Simulation summary

[Sr(HSO₄)(H₂O)₇]+ in aqueous media, square antiprismatic, singlet, ligand bound by 1 sulfuryl O, protonated at sulfuryl O; ligand, in any protonation state: sulfate by B3LYP-D4/C-PCM with no outer waters → strontium–sulfuryl O bond length 2.602 Å, minimum Sr–O(H2O) bond distance 2.600 Å, max. strontium–water bond length r(Sr–Ow) 2.719 Å